DFT results

Formula; Symmetry; System; Functional; Remark; A_iso(¹⁷⁷Hf) [MHz]; ¹⁷⁷Hf anisotropic hyperfine parameter b (A∥ = a + 2b) [MHz]
monoclinic HfO2; P21/c; Ta on Hf's site next to interstitial H, charge +1, spin 1/2, about C1 symmetry, nucleus: Hf with 7 O at 2.04 to 2.24 Å, 3.53 Å from the atom with the most spin; r²SCAN on HSE06 geometries; "hardly checked against measurements for such a metal; this charge is never the stable one; the isotropic part lacks core polarization"; 12.9; -0.46
HfZrO4; Pc; (Sc_{Hf} + N_{O}) complex, polar orthorhombic phase, Hf and Zr in alternate (001) planes, charge +3, spin 1/2, on the O site with 2 Hf and 1 Zr at a mean 2.11 Å, about C1 symmetry, nucleus: Hf with 6 O at 2.05 to 2.23 Å and 1 N at 2.30 Å, 2.3 Å from the atom with the most spin; DFT-HSE06; the isotropic part lacks core polarization; -8.49; 0.79